Simulation summary

[RPBE//rev-vdW-DF2] surface reaction Cp(ads) → CHCHCHCHCH(ads) on Ru(0001): forward barrier Ea,fwd, referenced to the adsorbed reactant = 0.96 eV